First-principles data

Compound & Symmetry & Case & Theory & Remark & Energy relative to the I41md ordering [meV atom⁻¹] \\
\hline
WSiO$_4$ & Pmm2, No. 25 & ordered, space group Pmm2, 40% unlike pairs & vdW-DF & doubtful: it includes the strain energy of another functional's geometry & -33.80 \\